We ran r2SCAN+rVV10 on a freestanding (100)-oriented nonpolar Pbcn HfO2 thin film with a thickness of 6 cation layers (top and bottom surfaces each with 1 HF added per 30 Å², Miller indices of the 4.9 × 5.7 × 5.2 Å cell) (remark: not checked against measurements) and found that its CN_eff (cation layer 1 from the surface, two-face average) is 5.2, its CN_eff (cation layer 2 from the surface, two-face average) is 5.9 and its CN_eff (cation layer 3 from the surface, two-face average) is 5.9.